compound & method & remark & result \\
\hline
the gas-phase reaction FeI3 → FeI2 + I & PBE0-D3(BJ) & - & bond dissociation enthalpy (BDE) at 298 K 132.0 kJ/mol; entropy of reaction at 298 K and 1 bar 115 J/(mol K) \\
gas-phase reaction Ti(NMe2)4 → Ti(NMe2)3 + NMe2 & r2SCAN-D4//PBE0-D3(BJ) & not checked against measurements & bond dissociation enthalpy (BDE) at 298 K 323.8 kJ/mol \\
gas-phase reaction Ca(NH2)2 → Ca(NH2) + NH2 & ωB97M(2)//PBE0-D3(BJ) & not checked against measurements & bond dissociation enthalpy (BDE) at 298 K 311.9 kJ/mol \\
the gas-phase reaction ZrH(NMe2)3 → Zr(NMe2)3 + H & PBE0-D3(BJ) & not checked against measurements & bond dissociation enthalpy (BDE) at 298 K 308.4 kJ/mol; entropy of reaction at 298 K and 1 bar 115 J/(mol K) \\